DFT results

Within DFT (r2SCAN), a gallium-on-silicon substitution adjacent to a magnesium-on-silicon substitution in 4H-SiC (in its lowest form at each charge) (remark: not checked against measurements) is found to have a lowest eigenvalue of the elastic dipole tensor in charge state 0 (positive for lattice expansion) of 12.9 eV, an intermediate eigenvalue of the elastic dipole tensor in charge state 0 (positive for lattice expansion) of 17.6 eV and a largest principal value of the elastic dipole tensor in charge state 0 (positive for lattice expansion) of 18.6 eV.